{"formula": "amorphous multicomponent oxide with In, Ga and Zn cations in a mole ratio of 4:1:1", "case": "In atom (bonded to 5 O and 1 H; to 5 O without the defect; 2.40 Å from the defect) at interstitial H (charge -1; as H on metal; nearest metals In at 1.8 Å, In at 2.0 Å, In at 2.4 Å, In at 3.2 Å and In at 3.6 Å)", "xc": "LAK on r2SCAN geometries", "remark": "such values missed their lab check, which had only other elements; a learned potential made the glass; the structure isn't a minimum in HSE06; usually not the lowest form at this charge; includes a lasting rearrangement of the glass", "¹¹⁵In quadrupolar coupling constant C_Q [MHz]": -232}
{"formula": "non-crystalline AlOF", "case": "reaction Al* + 3 F* + 3 CH3OH(g) → Al vacancy + Al(OCH3)3(g) + 3 HF(g) at a top Al atom (originally bonded to 4 F and 2 O), with surface reconstruction, 1.39 nm² surface cell", "xc": "RPBE//r2SCAN+rVV10", "remark": "r2SCAN+rVV10 missed its lab check on which materials etch; one site of one small amorphous model", "energy change of the overall reaction per etched atom [eV]": 4.71}
{"formula": "CO on C-precovered Mo(110) (5.3 C/nm²)", "case": "A = 1.12 nm²", "xc": "rev-vdW-DF2", "remark": "the surface itself rearranges; the layer has a lower arrangement that the search missed", "smallest bond length between C of the adsorbate and Mo of the surface [angstrom]": 2.02, "smallest bond length between O of the adsorbate and Mo of the surface [angstrom]": 2.15, "internal C-O bond length of the adsorbate [angstrom]": 1.31}
{"formula": "gaseous tricarbonyl(1,3-cyclohexadiene)ruthenium (Ru(chd)(CO)3)", "case": "C atom (bonded to H, 2 C and Ru; C-C 1.43 to 1.51 Å, C-Ru 2.22 Å; one of 2 alike), isolated, in vacuum", "xc": "RPBE ΔSCF on r2SCAN+rVV10 geometries", "remark": "its lab check passed, but lacked some of these elements", "C 1s CEBE (vs. vacuum, calibrated to one measured line) [eV]": 290.06, "XPS chemical shift of C 1s vs. C bonded to 4 H in CH₄(g) [eV]": -0.78}
{"formula": "gaseous Ru(CO)(N2)⁻", "case": "anion of: carbonyl(dinitrogen)ruthenium", "xc": "ωB97M-V//ωB97X-D3(BJ)", "ground state multiplicity M": 2}
{"formula": "aminated m-HfO₂(001) (3.8 μ-NH₂ nm⁻², 3.8 μ-OH nm⁻²)", "case": "C atom (in C5H7O2; bonded to O and 2 C; one of 2 alike) of reacted acetylacetone (enol) (split into C5H7O2 (on Hf) and H (on N)), surface concentration Γ = 0.95 nm⁻²", "xc": "HSE06 ΔSCF on r2SCAN+rVV10 geometries", "remark": "not checked against measurements; the surface is metastable, as it has a lower form; other products may be lower; less sure, as electrons probably drifted into a level that the hole pulls down", "C 1s XPS chemical shift with respect to the C atom of gaseous acetylacetone that is bonded to O and 2 C and lies 1.25, 1.43 and 1.50 Å from its non-hydrogen neighbours [eV]": -0.96}
{"formula": "the gas-phase dissociative ionization e⁻ + VO2 → VO⁺ + O + 2 e⁻", "xc": "B2GP-PLYP-D3(BJ)//ωB97X-D3(BJ)", "remark": "not checked against measurements", "thermochemical threshold at 0 K [eV]": 12.97}
{"formula": "a-GaZnO (Ga:Zn = 1:1)", "case": "O atom (bonded to 4 Zn at 1.90 to 2.01 Å), defect-free, melt-quenched sample 1", "xc": "r2SCAN with semicore states", "remark": "such values missed their lab check; a learned potential made the glass", "¹⁷O quadrupole coupling constant (C_Q) [MHz]": -1.42}
{"formula": "dried amorphous SiO₂ with 1.4 × 10¹⁴ free OH/cm² and strained, exposed surface Si", "case": "reaction SiH4 → SiH3* + H* (opening one of the surface's Si-O bonds), supercell area of 1.45 nm²", "xc": "rev-vdW-DF2//r2SCAN+rVV10", "remark": "not checked against measurements; one patch of a glass that a learned potential made; the slab has a lower form", "ΔE_r for forming the adsorbed products from the non-interacting reactants [eV]": -1.40}
{"formula": "ZnO", "case": "complex formed by a vacancy on the O sublattice and a Cu substitutional on Zn, ground-state configuration in each charge state", "xc": "HSEsol", "remark": "not checked against measurements", "minimum principal component of the elastic dipole tensor, charge state -1, Fermi level at the valence band maximum (positive for expansion) [eV]": -12.8, "middle principal elastic dipole moment at charge -1, Fermi level at VBM (sign convention: positive expands the crystal) [eV]": -11.3, "P_1 in the -1 charge state for E_F = E_v (elastic dipole principal values ordered P_1 ≥ P_2 ≥ P_3, positive for dilatation of the crystal) [eV]": -9.4}
{"formula": "H-passivated Si(100)-2×1 with each dimer atom bonded to one H", "case": "reaction Si-H* + MoO2Cl2 → Si-MoO2Cl* + HCl (with one of its O inserted into a bond of the surface), supercell area of 1.18 nm²", "xc": "HSE06-D3(BJ)//r2SCAN+rVV10", "remark": "not checked against measurements; other bonds change too", "ΔE_r for forming the adsorbed products from the non-interacting reactants [eV]": -0.41}
{"formula": "isolated slab with 4 metal-atom layers built from bulk ferroelectric Pca21 Hf₀.₅Zr₀.₅O₂ in the (111) orientation", "case": "polar c axis, alternating Hf/Zr planes, 1 × (F⁻ added to the positive face, O → F on the negative face) per 45 Å² surface cell", "xc": "r2SCAN+rVV10", "remark": "not checked against measurements", "projection of the mid-slab polar displacement onto its bulk direction, normalized by the bulk magnitude [%]": 104, "magnitude of the in-plane cation–anion polar displacement at the film center [angstrom]": 0.240, "out-of-plane cation displacement relative to the anions at the slab centre (towards the positive face) [angstrom]": 0.183}
{"formula": "amorphous InGaZnO₄ (a-InGaZnO₄)", "case": "Zn atom (bonded to 4 O; 3.30 Å from the defect) at interstitial H (charge -1; as H on metal; nearest metals Ga at 1.6 Å, Zn at 1.8 Å, Zn at 2.9 Å, Zn at 3.2 Å and Zn at 3.3 Å)", "xc": "r²SCAN", "remark": "not checked against measurements; a learned potential made the glass; the structure isn't a minimum in HSE06; usually not the lowest form at this charge; without the cell's charged background, about 0.2 eV higher per unit of positive charge; with the core hole its sign may differ", "Zn 1s binding energy shift in the initial-state approximation, relative to the Zn mean in the pristine film [eV]": -0.37, "initial-state Zn 1s core-level shift (CLS) from the same atom's binding energy in the pristine structure [eV]": -0.15}
{"formula": "a-Si₃N₄ with 4.3 NH₂/nm² and 4.3 NH/nm²", "case": "reaction [C5HF6O2]* + MoCl5 → Cl* + [C5HF6O2]MoCl4 at a full inhibitor layer of hexafluoroacetylacetone (enol) (bound by Hhfac + NH2* → C5HO2F6* + NH3; 1.7 per nm²), less one molecule per cell,, at a gas pressure of 10 Pa, in a 1.16 nm² simulation cell", "xc": "transition-state theory on optB88-vdW//r2SCAN+rVV10", "remark": "not checked against measurements; a higher saddle may lie on the way; its edge-sharing tetrahedra may be unusually reactive; one patch of a glass that a learned potential made; other bonds change too; the slab has a lower form; with estimated vibrations", "log10 of the net rate per site in s⁻¹ at 250 °C, ignoring competing reactions": -8.2, "log10 of the net rate per site in s⁻¹ at 400 °C, ignoring competing reactions": -6.6, "log10 of the net rate per site in s⁻¹ at 550 °C, ignoring competing reactions": -5.5}
{"formula": "the gas-phase reaction Ga(NMe2) → GaH + MeN=CH2", "xc": "PBE0-D3(BJ)", "remark": "not checked against measurements; the saddle lies below the separated products", "one-step enthalpic barrier at 298 K [kJ mol⁻¹]": 151.6, "single-step entropy of the transition state relative to the reactants at 298 K and 1 bar [J/(mol K)]": 13}
{"formula": "Mn at the symmetric tilt GB in hcp Ru with boundary plane (11-23) and tilt axis [1-100]", "case": "substitutional at Ru site, 3.63 solute atoms/nm²", "xc": "PBEsol + Landauer transport", "remark": "the same calculation in r2SCAN missed its lab check on pure metals' clean boundaries; what a magnetic solute adds depends strongly on the functional; may not be converged", "segregation-induced change in GB specific resistance [fΩ m²]": -0.020, "area-normalized resistance [fΩ m²]": 0.628, "mean probability of electron backscattering at the interface [%]": 52.1, "specific Landauer conductance (per unit area) [×10¹⁵ S/m²]": 0.8293}